Within SG4, a (100)-oriented Hf$_2$TiGe$_2$ surface (P4/mbm, No. 127) (10.3 Å thick layer) is found to have a work function of 3.75 eV.